1. FeSe2 (Pa-3): r²SCAN highest LO frequency of the IR-active modes 339 cm^-1
2. HfSnO4 (#65): r²SCAN highest LO frequency of the IR-active modes 740 cm^-1